DFT-PBEsol run on zinc blende AlN with Ga on 4.17% of the cation sites and Y on 4.17% of the cation sites, stress-free, one quasi-random Al44Ga2Y2N48 cell (remark: not checked against measurements) finished: unit-cell edge length a = 4.417 Å
harmonic transition-state theory on optB88-vdW//rev-vdW-DF2 run on reaction C6H6* → cyclo[CCHCHCHCHCH]* + H* on Ru/Si-terminated CsCl-type RuSi(110) precovered with 14.4 Si per nm², 0.97 nm² cell (remark: the same calculation in rev-vdW-DF2 missed its lab check on clean surfaces' barriers; the surface itself rearranges) finished: log₁₀(k_−1/s⁻¹), reverse step, per site with θ = 1 for each reacting adsorbate, T = 300 °C = -0.2
r²SCAN+rVV10//rev-vdW-DF2 run on atom of iodine bound to the silicon-terminated (10-12) face of NbSi2 already covered with 7.8 CH3O units per square nanometer, 1.53 nm² cell (remark: the same calculation in rev-vdW-DF2 missed its lab check on clean surfaces; the surface itself rearranges) finished: adsorption energy E_ads (negative = bound) = -1.85 eV, change in adsorption energy relative to the clean surface (positive = weaker binding) = 1.04 eV
hybrid DFT (HSE06) run on wurtzite ZnO (P63mc), S on O's site next to a vacancy of Zn, charge +1, spin 1/2, about C1 symmetry, nucleus: Zn with 4 O at 1.94 to 1.98 Å, 3.57 Å from the atom with the most spin (remark: the sign means little, as η is near 1) finished: ⁶⁷Zn electric quadrupole coupling e²qQ/h = -4.41 MHz, nuclear quadrupole coupling asymmetry η = 0.98
HISS run on a Ga vacancy near the interface of pseudomorphic Al0.5Ga0.5N on GaN(0001), 1.6 Å into the Al0.5Ga0.5N from interface 1, the Ga face, (0001), of GaN against Al0.5Ga0.5N, at a site bonded to 4 N (remark: one site in one model; a metastable level in HSE06; a broken-symmetry spin state; the same calculation in HSE06 missed its lab check) finished: E(+1/0) − EV, with EV of GaN = 1.37 eV
r²SCAN+rVV10 run on rs-ZnS with 33.3 cation% Mg, stress-free, one quasi-random Zn32Mg16S48 cell (remark: this method missed its lab check) finished: relative energy (wurtzite phase = 0) = 333.0 meV per formula unit
r²SCAN with HSE06 band edges run on YAG (Y3Al5O12) (Ia-3d, #230), iridium-on-aluminum substitution, on the 16a site with 6 O neighbours at a mean 1.92 Å, in the growth that favours it most, with chemical potentials relative to the elements of 0 eV for Ir and -6.28 eV for Al (remark: not checked against measurements) finished: defect formation energy at the valence band maximum (q = +2) = -3.24 eV, defect formation energy at the valence band maximum (q = +1) = -1.63 eV, defect formation energy at the valence band maximum (q = 0) = 1.07 eV, defect formation energy at the valence band maximum (q = -1) = 6.85 eV, defect formation energy at the valence band maximum (q = -2) = 12.57 eV, defect formation enthalpy with the Fermi energy at midgap = 1.07 eV
r²SCAN with HSE06 band edges run on antiferroelectric PbZrO3, interstitial nitrogen (remark: a lower state may be missing; an unsure finite-size correction; the host's gap is unsure; the carriers probably lie mostly on the host's atoms) finished: (5+/3+) transition level above the valence band = 0.58 eV, (5+/3+) transition level below the conduction band = 3.27 eV
HSE06-D3(BJ)//r²SCAN+rVV10 run on (2×1)-reconstructed Si0.5Ge0.5(100) surface with each dimer atom terminated by one fluorine atom, etch step (*Si)SiF3 + *Ge-F → *Si-*Ge + SiF4(g), where the two that stay were already bonded before the step (SiF4 leaving, with a neighbour's F; once the site has reacted with 2 F2), at the Si that starts bonded to F at 1.56, F at 1.58, F at 1.60 and Si at 2.33 Å, whose 2.33 Å bond breaks, 1.22 nm² cell (remark: r2SCAN+rVV10 missed its lab check on desorption; may include the relief of strain in an etched pit; one random arrangement of the alloy) finished: reaction energy to separated products = -0.09 eV
DFT-PBEsol run on OH-terminated amorphous InGaZnO4 (6.9 OH nm⁻²), band of the bend of OH bonded to Al and In (one mode per cell) at the reacting site before the step O-H* + O-AlMe2* → (O)2AlMe* + CH4 (earlier: AlMe3 monomer binds at O-H and loses Me as CH4), 1.2 nm² cell (remark: not checked against measurements; one small patch, and a learned potential made the glass) finished: per-cell infrared absorption intensity for light polarized normal to the surface = 67 km/mol
r²SCAN+rVV10 run on polar orthorhombic (Pca21) ZrO2 with Ga on 6.25% of the cation sites and compensating vacancies on 1.56% of the O sites, clamped to the polar phase's (001) plane at -2% biaxial strain, in its own lowest orientation, one quasi-random Zr30Ga2O63 cell (remark: not checked against measurements) finished: energy above the polar Pca2_1 film = -19.9 meV per formula unit
CCSD(T)//ωB97X-D3(BJ) run on the gas-phase dissociative ionization e⁻ + Mo(C6H6)(CO) → Mo(CO)⁺ + C6H6 + 2 e⁻ (remark: not checked against measurements; a large triples correction) finished: thermochemical threshold at 0 K = 9.31 eV